According to HSE06, N_O in low-density a-InGaZnO4 (5.24 g/cm³) (O position with an original first shell of Ga at 1.83 Å, Zn at 1.98 Å and In at 2.05 Å, E_C − E_F = 0, w.r.t. ½N2 and ½O2) (remark: a learned potential made the glass; not checked against measurements, and a related check on crystals missed; one site in one model) has a formation energy (charge +1) of 6.52 eV and a formation energy (charge -1) of 3.67 eV.
At the r2SCAN level, substitutional N on the O site in amorphous Ga-Zn-O (Ga:Zn = 5:1) (at an O site with original Ga–O bond lengths of 1.84, 1.92 and 1.96 Å, E_F at the CBM, referenced to ½N2 and ½O2) (remark: a learned potential made the glass; not checked against measurements, and a related check on crystals missed; one site in one model) shows a formation energy (charge +1) of 6.41 eV and a formation energy (charge -1) of 3.65 eV.
At the RPBE//rev-vdW-DF2 level, Ru(10-15) with adsorbed cyclo-CCCCHCH (remark: the same calculation in rev-vdW-DF2 missed its lab check) shows a formation energy (against CH4(g) and H2(g)) of 7.17 eV.
At the HISS level, one added water molecule (whole or as two hydroxyls) in amorphous Ga-Zn oxide (Ga:Zn = 1:5) (at a site beside a void where it rests at charge 0 as two hydroxyls, with O bonded to Zn at 2.01 Å, Zn at 2.05 Å, Zn at 2.09 Å, and O bonded to Ga at 1.94 Å, Zn at 2.07 Å, Zn at 2.12 Å, Fermi level at the conduction band minimum, against water vapour) (remark: a learned potential made the glass; not checked against measurements, and a related check on crystals missed; without dispersion; one site in one model; includes a lasting rearrangement of the glass) shows a formation energy (charge 0) of -1.22 eV.
At the optB86b-vdW on r²SCAN geometries level, neutral V(Ti) in tetragonal Ti2N (dititanium nitride) (space group P4_2/mnm) (chemical potentials bounded by the elemental phases or spontaneous vacancy formation, competing compounds not considered) (remark: not checked against measurements) shows a formation energy (Ti-rich) of 3.94 eV and a formation energy (N-rich) of 1.76 eV.
At the HSE06 (relaxed in HSE06) level, oxygen vacancy (V_O) in amorphous indium gallium zinc oxide with In:Ga:Zn = 10:1:1 (mean over sites, Fermi level at the conduction band minimum, against ½O2) (remark: a learned potential made the glass; not checked against measurements; some of its traps are shallow in r2SCAN, and may ionise in a larger cell) shows a formation energy (charge 0) of 3.24 eV.
According to r²SCAN+rVV10//rev-vdW-DF2, cyclo[C(CCH)CCHCHCHCH] adsorbed on Mo(110) precovered with 10.7 O per nm² (1.12 nm² cell) (remark: the same calculation in rev-vdW-DF2 missed its lab check on clean surfaces; the layer rearranges into a higher form than its reference, and a lower one may exist; the layer has a lower arrangement that the search missed) has a formation energy (against CH4(g) and H2(g)) of 9.16 eV and a change in adsorption energy from the clean surface (positive if weaker) of 2.00 eV.
According to optB88-vdW//rev-vdW-DF2, Ti(CH3CH(CH3)O)2(ads) on Al3Ti(110) (Al termination) (remark: the same calculation in rev-vdW-DF2 missed its lab check) has a formation energy (against Ti(s), CH4(g), H2O(g) and H2(g)) of 0.23 eV.
At the r²SCAN+rVV10//rev-vdW-DF2 level, CoH adsorbate on CoSi2(111), Si-terminated (remark: the same calculation in rev-vdW-DF2 missed its lab check) shows a formation energy (against Co(s) and H2(g)) of -0.39 eV.
At the RPBE//rev-vdW-DF2 level, Rh(PF3)2* on Rh(111) (remark: the same calculation in rev-vdW-DF2 missed its lab check) shows a formation energy (against Rh(s), HF(g), PH3(g) and H2(g)) of -3.12 eV.
At the HSE06 level, fluorine interstitial (F_i) in a-In-Ga-Zn-O with In:Ga:Zn = 1:3:2 (site where it relaxes to a fluoride ion in the -1 charge state, F coordinated to Zn (1.96 Å) and Ga (1.98 Å), Fermi level at the CBM, relative to ½F2) (remark: a learned potential made the glass; not checked against measurements; one site in one model) shows a formation energy (charge -1) of -3.41 eV.
At the HISS level, a-InGaZnO (In:Ga:Zn = 2:2:1) with one O atom replaced by F (at an O site originally bonded to In at 2.12 Å, Zn at 2.13 Å, In at 2.19 Å, In at 2.25 Å, Fermi level at the conduction band minimum, against ½F2 and ½O2) (remark: a learned potential made the glass; not checked against measurements; one site in one model; includes a lasting rearrangement of the glass) shows a formation energy (charge -1) of 0.29 eV.
According to RPBE//rev-vdW-DF2, CCNH adsorbed on Ni/Si-terminated NiSi(111) (remark: the same calculation in rev-vdW-DF2 missed its lab check) has a formation energy (against CH4(g), NH3(g) and H2(g)) of 4.11 eV.
According to HSE06 (relaxed in HSE06), one added water molecule (whole or as two hydroxyls) in amorphous In-Ga-Zn oxide (In:Ga:Zn = 2:1:1) (at a site beside a void where it rests at charge 0 as two hydroxyls, with O bonded to In at 2.14 Å, In at 2.14 Å, and O bonded to Zn at 2.06 Å, In at 2.12 Å, Fermi level at the conduction band minimum, against water vapour) (remark: a learned potential made the glass; not checked against measurements, and a related check on crystals missed; without dispersion; one site in one model) has a formation energy (charge 0) of -0.85 eV.
According to HSE06, F on O's site in amorphous In-Ga-Zn oxide (In:Ga:Zn = 1:2:1) (at an O site originally bonded to Zn at 1.93 Å, Zn at 1.94 Å, Zn at 2.01 Å, Ga at 2.02 Å, Fermi level at the conduction band minimum, against ½F2 and ½O2) (remark: a learned potential made the glass; not checked against measurements; one site in one model) has a formation energy (charge +1) of -1.18 eV and a formation energy (charge -1) of 0.27 eV.
According to r²SCAN+rVV10//rev-vdW-DF2, CH3CH2C(O)CHCCHC* on Ir(211) (remark: the same calculation in rev-vdW-DF2 missed its lab check) has a formation energy (against CH4(g), H2O(g) and H2(g)) of 6.09 eV.
According to rev-vdW-DF2, SiH3 adsorbate on NbSi2(10-12), Si-terminated (remark: this method missed its lab check) has a formation energy (against SiH4(g) and H2(g)) of -0.91 eV.
At the HSE06 level, near-interfacial V_O in model 2 of an amorphous SiO2/InGaZnO4 bilayer, both layers amorphous (at a depth of 2.9 Å in amorphous SiO2 from interface 1, 2-fold coordinated by Si, E_F = E_VBM of a-InGaZnO4, relative to molecular O2) (remark: one site in one model; the defect moves or rebonds away from this site; not converged with the cell's size; not checked against measurements) shows a formation energy (charge +1) of 1.20 eV.
At the RPBE//rev-vdW-DF2 level, SiF3 adsorbate on NiSi2(111), Si-terminated (remark: the same calculation in rev-vdW-DF2 missed its lab check) shows a formation energy (against HF(g), SiH4(g) and H2(g)) of -3.65 eV.
At the HSE06 (relaxed in HSE06) level, chlorine interstitial (Cl_i) in a-In-Ga-Zn-O with In:Ga:Zn = 5:1:3 (at a site where it rests at charge -1 as a chloride ion, with Cl bonded to Zn at 2.24 Å, Zn at 2.62 Å, In at 2.64 Å, Fermi level at the conduction band minimum, against ½Cl2) (remark: a learned potential made the glass; not checked against measurements; one site in one model; includes a lasting rearrangement of the glass) shows a formation energy (charge -1) of -0.65 eV.
According to RPBE//rev-vdW-DF2, the Cl-covered (7.5 atoms/nm²), Al/Ni-terminated NiAl(110) surface with one H adatom added (A = 0.94 nm²) (remark: the same calculation in rev-vdW-DF2 missed its lab check on clean surfaces) has a formation energy (against H2(g)) of -0.20 eV and a change in adsorption energy from the clean surface (positive if weaker) of -0.03 eV.
At the RPBE//rev-vdW-DF2 level, TiF2* on TiSi2(131) (C54 phase, Si/Ti termination, cell with a < b < c) (remark: the same calculation in rev-vdW-DF2 missed its lab check) shows a formation energy (against Ti(s), HF(g) and H2(g)) of -4.62 eV.
At the r²SCAN+rVV10//rev-vdW-DF2 level, HCO adsorbed on CsCl-type RuSi(110) with Ru/Si termination (remark: the same calculation in rev-vdW-DF2 missed its lab check) shows a formation energy (against CH4(g), H2O(g) and H2(g)) of 1.94 eV.
According to RPBE//rev-vdW-DF2, TaCp(CO)2 adsorbed on Si-terminated TaSi2(10-12) (remark: the same calculation in rev-vdW-DF2 missed its lab check; the surface itself rearranges) has a formation energy (against Ta(s), CH4(g), H2O(g) and H2(g)) of 9.19 eV.
According to r²SCAN+rVV10//rev-vdW-DF2, CH2CH2OH* on Pt(111) (remark: the same calculation in rev-vdW-DF2 missed its lab check) has a formation energy (against CH4(g), H2O(g) and H2(g)) of 1.28 eV.
According to r2SCAN, an O vacancy near the interface of Al2O3 on Si(001) (5.4 Å into the amorphous Al2O3 from interface 1, the upper (001) face of Si against Al2O3, at a site bonded to 4 Al, Fermi level at the VBM of Si, against O2 molecules) (remark: one site in one model; not checked against measurements) has a formation energy (charge +1) of 5.91 eV and a formation energy (charge 0) of 6.93 eV.
According to optB88-vdW//rev-vdW-DF2, adsorbed CH3CNCH3 on Al/Sc-terminated Al3Sc(111) (remark: the same calculation in rev-vdW-DF2 missed its lab check) has a formation energy (against CH4(g), NH3(g) and H2(g)) of 1.97 eV.
At the HISS level, interstitial Cl in amorphous In-Ga-O with an In/Ga atomic ratio of 1/2 (mean over sites, Fermi level at the conduction band minimum, against ½Cl2) (remark: a learned potential made the glass; not checked against measurements) shows a formation energy (charge -1) of -0.92 eV.
According to HISS, an O2 molecule at an interstitial site in amorphous InGaZnO with an In:Ga:Zn ratio of 1:1:2 (for E_F at the CB minimum and a reservoir of O2 gas, at the edge of a void where it settles at charge 0 as triplet O2, one O having zero metal coordination and its partner attached to Zn at 2.46 Å) (remark: a learned potential made the glass; not checked against measurements, and a related check on crystals missed; without dispersion; one site in one model) has a formation energy (charge 0) of 0.66 eV, a formation energy (charge -1) of -0.17 eV and a formation energy (charge -2) of -0.84 eV.
At the rev-vdW-DF2 level, cyclo[CH2CH2CH2CHCH2CH2CHCH] on Si-terminated IrSi(011) (axes b < a < c) (remark: this method missed its lab check) shows a formation energy (against CH4(g) and H2(g)) of 5.55 eV.
At the DD-PBE0 level, an O2 molecule at an interstitial site in amorphous InGaZnO with an In:Ga:Zn ratio of 2:1:3 (for E_F at the CB minimum and a reservoir of O2 gas, at the edge of a void where it settles at charge 0 as triplet O2, one O having zero metal coordination and its partner attached to Zn at 2.19 Å) (remark: a learned potential made the glass; not checked against measurements, and a related check on crystals missed; without dispersion; one site in one model) shows a formation energy (charge 0) of 1.35 eV, a formation energy (charge -1) of 0.07 eV and a formation energy (charge -2) of -0.77 eV.
At the RPBE//rev-vdW-DF2 level, Ta(CH3O)(NH3)(ads) on nitrogen-terminated ε-TaN(10-11) (remark: the same calculation in rev-vdW-DF2 missed its lab check) shows a formation energy (against Ta(s), CH4(g), H2O(g), NH3(g) and H2(g)) of -0.28 eV.